First-principles data

amorphous SiO<sub>2</sub> with 4.1×10¹⁴ OH/cm², reaction [C4H11O2Si]* + Mo(CO)6 → [C4H11O2Si]Mo(CO)5* + CO at a full inhibitor layer of butyltrihydroxysilane (bound by Si(nBu)(OH)3 + H* → SiC4H11O2* + H2O; 2.8 per nm²), less one molecule per cell,, 1.45 nm² of surface per supercell
functional: r2SCAN+rVV10
remark: one patch of a glass that a learned potential made; the slab has a lower form
TS bond length of the reacting Mo–O pair: 2.83 angstrom
TS bond length of the reacting Mo–C pair: 2.83 angstrom

amorphous InGaZnO4, O atom (neighbours Ga at 1.90 Å (which has 4 O), Ga at 2.00 Å (5 O), In at 2.11 Å (5 O), Zn at 2.25 Å (5 O)), defect-free, quenched sample 3, 1 eV broadening, energy scale calibrated to ZnO's measured peak
functional: r2SCAN with a full core hole
remark: not checked against measurements; a learned potential made the glass
X-ray absorption cross-section σ at O K-edge peak 1 of 2: 1.24 Mb
O K-edge XANES peak height (absolute cross section, 2nd of 2 peaks): 0.89 Mb